DFT results

r²SCAN gives VW (Imma, #74) a density of 13.44 g/cm³, an energy above competing phases of -1 meV/atom, a cohesive energy of 6.40 eV/atom and a states at Fermi level of 0.83 per eV per atom.

r²SCAN predicts that SrScHf2N4 (C2/m, #12) has a calculated band gap of 0.00 eV.

r²SCAN gives the (01-12) surface of Zn15Hf16OsO48 (R3) (remark: may be polar) a surface energy of 1.56 J/m².

r²SCAN gives Ba20Bi3Sc8O28 (Pmmm, #47) an energy of formation of -3.00 eV per atom.